Calculated properties

Compound  Case  Method  Remark  ΔETS (vs. separated reactants) [eV]  Activation energy Ea referenced to the adsorbed state [eV]  Change in transition-state energy on inhibition, inhibited minus uninhibited, most favourable site on each surface [eV]
a-SiO₂ with an OH site density of 4.1 sites/nm²  reaction Mo(CO)6 → Mo(CO)5* + CO at a full inhibitor layer of HCOOH (bound by HCOOH + OH* → CHO2* + H2O; 4.1 per nm²), 1.45 nm² surface unit cell  rev-vdW-DF2//r2SCAN+rVV10  not checked against measurements; an unconfirmed saddle; one patch of a glass that a learned potential made; the slab has a lower form  1.06  1.50  0.54